Computed values

reaction Hf(CH3O)(MeCp)2(NH2)* + H* → Hf(MeCp)2(NH2)* + CH3OH* on Hf/N-terminated HfN(100) | RPBE//rev-vdW-DF2 (remark: the barrier may be too low, as DFT didn't follow the whole path; the barrier may be far too high, as the path may not begin at the reactant's lowest pose) | activation barrier with respect to the separately adsorbed reactants: 3.02 eV
amorphous Ga2O3, O atom (bonded to 3 Ga; 2.79 Å from the defect) at an O vacancy holding one H (charge -1; as H on metal; the missing O was bonded to 3 Ga; nearest metals Ga at 1.4 Å, Ga at 1.7 Å, Ga at 2.1 Å, Ga at 3.1 Å and Ga at 3.5 Å) | r²SCAN (remark: such values missed their lab check; a learned potential made the glass; metals trap two of the electrons) | ¹⁷O quadrupole coupling C_Q (eQV_zz/h): 6.18 MHz | asymmetry ηQ of the quadrupole coupling tensor: 0.11
the gas-phase ligand exchange SnHCl + AlH3 → SnH2 + AlH2Cl | r2SCAN-D4//ωB97X-D3(BJ) (remark: not checked against measurements) | heat of reaction ΔH at 298 K: -26.9 kJ mol⁻¹
H transfer from adsorbed CH3CHCH3 to the Mo/Si-terminated tetragonal MoSi2(110) surface to give CH3CCH3* and H* | rev-vdW-DF2 (remark: this method missed its lab check) | Ea from the adsorbed reactant: 0.68 eV